| compound | case | theory | remark | isotropic component of the boron-11 hyperfine interaction [MHz] | dipolar hyperfine coupling T of ¹¹B (A∥ = a_iso + 2T) [MHz] |
|---|---|---|---|---|---|
| h-BN | carbon atom occupying a boron lattice site neighboring a magnesium atom occupying a boron lattice site, at the measured lattice, charge -1, spin 1/2, about C1 symmetry, nucleus: B with 3 N at 1.40 to 1.49 Å, 2.46 Å from the atom with the most spin | HSE06 | this charge is never the stable one; in a test radical the isotropic part was over 25% off the all-electron value | 7.74 | 7.57 |